GGA-PBEsol predicts that Cu substituting for Si at the Σ7 (321)[-111] symmetric tilt grain boundary in diamond-cubic Si (charge 0, one solute atom per 1.66 nm²) (remark: not checked against measurements) has a min E_seg vs. substitutional solute in bulk Si (E_seg < 0: segregation favored) of -1.18 eV.